First-principles data

vacuum-separated HfO2 (111) slab containing 2 cation planes and constructed from the non-centrosymmetric orthorhombic structure (space group Pca2_1), polar axis along c, clean surfaces / HSE06 on r²SCAN+rVV10 geometries (remark: this method missed its lab check; the k-mesh can miss a band edge) / IE from the bulk valence band edge (P⁺ face): 7.61 eV / IE from the bulk valence band edge (P⁻ face): 8.49 eV
vacuum-separated ZrO2 (110) slab containing 8 cation layers and constructed from the monoclinic structure (space group P21/c), with 3 adsorbed HF per face in a 39 Å² surface unit cell / r²SCAN+rVV10 (remark: the same calculation in HSE06 missed its lab check; sensitive to the arrangement of H; the k-mesh can miss a band edge) / E_vac − E_VBM(bulk) averaged over both surfaces: 8.01 eV
unsupported 6-cation-layer Hf0.5Zr0.5O2 (110) slab cleaved from the tetragonal P42/nmc phase, 1 O replaced (2 F for each) per 26 Å² surface cell per side, layer-by-layer Hf/Zr ordering, indices of the 3.6 × 3.6 × 5.2 Å bulk cell / one-shot HSE06 on r²SCAN+rVV10 orbitals and geometries (remark: not checked against measurements; it may have no barrier to the lower form; only metastable; the k-mesh can miss a band edge) / surface ionization potential on the side where the vacuum level lies higher: 9.01 eV / lower of the two faces' vacuum levels minus the valence band edge energy: 8.94 eV / depth of the conduction band minimum below the higher of the two surface vacuum levels: 3.43 eV / electron affinity (EA) on the lower-vacuum-level side: 3.37 eV / calculated energy band gap (counting any surface states): 5.58 eV
free-standing slab model of the anatase (I41/amd) TiO2 (100) surface containing 4 cation layers, clean slab / r²SCAN+rVV10 (remark: the same calculation in HSE06 missed its lab check; the k-mesh can miss a band edge) / E_vac − E_VBM(bulk) averaged over both surfaces: 7.30 eV